{"compound": "CuSmCaO3Cl", "space_group": "No. 129", "method": "r2SCAN", "isochoric specific heat at 298 K [J/(g K)]": 0.441}